First-principles data

Li2MnI6 [R-3] by r2SCAN+rVV10 -> theoretical density 4.85 g/cm^3, energy relative to competing phases 46 meV/atom, energy of cohesion 2.55 eV per atom